a fit to the RPA's screening (on r2SCAN's bands) predicts that alpha-Mg2P2O7 has an inverse screening radius of 1.45 Å⁻¹. a fit to the RPA's screening (on r2SCAN's bands) predicts that BeGaAlGeN4 in No. 82 has an inverse screening radius of 1.44 Å⁻¹. a fit to the RPA's screening (on r2SCAN's bands) predicts that CuGaTeS in I212121 has an inverse screening radius of 1.23 Å⁻¹. a fit to the RPA's screening (on r2SCAN's bands) gives Li2Sr2GaAlN4 in No. 2 an inverse screening radius of 1.33 Å⁻¹. a fit to the RPA's screening (on r2SCAN's bands) gives HgZn3Te4 in Pmn21 an inverse screening radius of 1.16 Å⁻¹. a fit to the RPA's screening (on r2SCAN's bands) predicts that defect chalcopyrite CdIn2Se4 in I-4 has an inverse screening radius of 1.18 Å⁻¹. a fit to the RPA's screening (on r2SCAN's bands) predicts that In7GaS8 in Pm has an inverse screening radius of 1.24 Å⁻¹. a fit to the RPA's screening (on r2SCAN's bands) gives Rb2ZnSiH6 in No. 166 an inverse screening radius of 1.13 Å⁻¹. a fit to the RPA's screening (on r2SCAN's bands) predicts that quartz-type AlAsO4 has an inverse screening radius of 1.35 Å⁻¹. a fit to the RPA's screening (on r2SCAN's bands) predicts that LiAgScInO4 in No. 11 has an inverse screening radius of 1.38 Å⁻¹. a fit to the RPA's screening (on r2SCAN's bands) predicts that Sr3SiO5 in No. 140 has an inverse screening radius of 1.43 Å⁻¹. a fit to the RPA's screening (on r2SCAN's bands) gives SrAgCuSiTe4 in No. 82 an inverse screening radius of 1.18 Å⁻¹.